Simulation summary

formula & functional & remark & result \\
\hline
cleavage of adsorbed CH$_{3}$OH into adsorbed CH$_{2}$OH and one H adatom on the Si-terminated (021) face of TiSi$_{2}$ in the C49 structure (lattice constants ordered a < c < b) & RPBE//rev-vdW-DF2 & - & energy barrier for the surface reaction from the adsorbed initial state 1.64 eV; transition-state energy referenced to the vapour-phase reactant 1.58 eV \\
the reaction Ru(cyclo[C(CH2)CHCHCHCH])(MeCp)* → Ru(MeCp)* + cyclo[C(CH2)CHCHCHCH]* on Ru(0001) & rev-vdW-DF2 & this method missed its lab check & energy barrier for the surface reaction from the adsorbed initial state 0.05 eV \\
Ta(NH$_{2}$)Cl$_{2}$* dissociation to Ta(NH$_{2}$)Cl* + Cl* over ε-TaN(10$\bar{1}$1) with N termination & RPBE//rev-vdW-DF2 & - & energy barrier for the surface reaction from the adsorbed initial state 0.14 eV \\
AlBr$_{2}$(ads) → AlBr(ads) + Br(ads) on Al-terminated Al$_{3}$Ta(110) & RPBE//rev-vdW-DF2 & - & energy barrier for the surface reaction from the adsorbed initial state 0.52 eV \\
cyclo[CH$_{2}$CH$_{2}$CH$_{2}$CHCH]* ⟶ cyclo[CH$_{2}$CH$_{2}$CHCHCH]* + H* on CoSi$_{2}$(111) with Si termination & r2SCAN+rVV10//rev-vdW-DF2 & the same calculation in rev-vdW-DF2 missed its lab check & energy barrier for the surface reaction from the adsorbed initial state 0.89 eV; transition-state energy referenced to the vapour-phase reactant -0.18 eV \\
the reaction CH3CH2CH2CH2* → CH3CH2CHCH2* + H* on Rh(211) & r2SCAN+rVV10//rev-vdW-DF2 & the same calculation in rev-vdW-DF2 missed its lab check; the slab's lower magnetic state isn't used & energy barrier for the surface reaction from the adsorbed initial state 0.04 eV \\
the reaction SiH2I* → SiH2* + I* on Mo(110) & optB88-vdW//rev-vdW-DF2 & the same calculation in rev-vdW-DF2 missed its lab check; the saddle is mainly another motion than the bond's breaking & energy barrier for the surface reaction from the adsorbed initial state 0.33 eV \\
dissociation of adsorbed CH$_{3}$CNCH$_{3}$ into adsorbed CH$_{3}$CNCH$_{2}$ and H on the Ni/Si-terminated NiSi(111) surface & r2SCAN+rVV10//rev-vdW-DF2 & the same calculation in rev-vdW-DF2 missed its lab check; the surface itself rearranges & energy barrier for the surface reaction from the adsorbed initial state 1.28 eV \\